1. NaY(CO3)2 (R3m): HSE06 net magnetic moment 0.00 μB per atom
2. KPt4P (P4/nbm): r²SCAN calculated band gap 0.00 eV